formula; space group; system; functional; E_f [eV/atom]
Al3 O6 Sc1; R32; R32 order with 50% unlike pairs; GGA-PBEsol; -3.19